Computed values

Q: What does transition-state theory on rev-vdW-DF2//r²SCAN+rVV10 (no better than guessing on published processes) give for the initial uptake of tricarbonyl(2,3-dimethylbutadiene)ruthenium with no inhibitor on bare Ru(0001) vs. amorphous Si₃N₄ with 4.3 F and 4.3 NH per nm² (precursor at 10 Pa) (remark: this method missed its lab check on sticking probabilities; first steps on ideal surfaces, not a film's selectivity; one patch of a glass that a learned potential made; the slab has a lower form; this approach missed its lab check on selectivity; uptake on Ru(0001) may be too high; uptake on fluorinated Si3N4 may be too high)?
A: The base-10 logarithm of the ratio of the uptake rate on Ru(0001) to that on fluorinated Si₃N₄ at 150 °C is 18.6, the base-10 logarithm of the ratio of the uptake rate on Ru(0001) to that on fluorinated Si₃N₄ at 250 °C is 15.9 and the base-10 logarithm of the ratio of the uptake rate on Ru(0001) to that on fluorinated Si₃N₄ at 350 °C is 14.1.